Computed values

monoclinic ZnN2H4S (space group P21); PBEsol (remark: doubtful); hole effective mass (harmonic mean over directions) 0.670 mₑ
CsLuSeTe (space group Pmm2); PBE (remark: doubtful); hole effective mass (harmonic mean over directions) 0.941 mₑ
15R-SiC (space group R3m), (0001) biaxial strain, ε = +1.2%; LDA; hole effective mass (harmonic mean over directions) 0.541 mₑ [lab value: unstrained SiC (4H, P63mc): hole mass = 1 m_e (300 K)]
rhombohedral GaAl6N7 (space group R3m), +3% (0001) biaxial strain, out-of-plane dimension fixed; LDA; hole effective mass (harmonic mean over directions) 0.876 mₑ
WMoS3Se (space group R3m), -1.5% biaxial strain in the (0001) plane; rev-vdW-DF2; hole effective mass (harmonic mean over directions) 0.906 mₑ; strain energy per atom 7.301 meV atom⁻¹; average in-plane stress (σ_xx + σ_yy)/2 (tensile > 0) -4.163 GPa
Na3SbSeS3 (space group R3m), -0.75% biaxial strain in the (0001) plane; mBJ; hole effective mass (harmonic mean over directions) 1.161 mₑ
Be2Zn3S4Se (space group R3m), +2.4% uniaxial strain along [11-20]; PBEsol; hole effective mass (harmonic mean over directions) 0.484 mₑ; strain energy per atom 3.146 meV atom⁻¹; uniaxial stress σ (positive in tension) 2.434 GPa
tetragonal CsInTi2O6 (space group I-42m), at 4 GPa; PBE (remark: doubtful); hole effective mass (harmonic mean over directions) 5.234 mₑ
hexagonal Na2OsO4 (space group P-62m), (0001) biaxial strain, ε = -1.2%; PBE (remark: doubtful: the gap is so narrow that the bands may be inverted); hole effective mass (harmonic mean over directions) 1.431 mₑ
trigonal ordered WSe1.5Te0.5 (space group P3m1), -1% [11-20] uniaxial strain; optB88-vdW; hole effective mass (harmonic mean over directions) 1.022 mₑ; strain energy per atom 1.153 meV atom⁻¹; uniaxial stress σ (positive in tension) -1.636 GPa
orthorhombic ScHO2 (space group Cmc21), at 2 GPa; r²SCAN+D3(BJ) (remark: doubtful); hole effective mass (harmonic mean over directions) 1.066 mₑ
rhombohedral ordered TiPtGe0.5Si0.5 (space group R3m), +2% (11-20) biaxial strain, out-of-plane dimension fixed; PW91; hole effective mass (harmonic mean over directions) 0.687 mₑ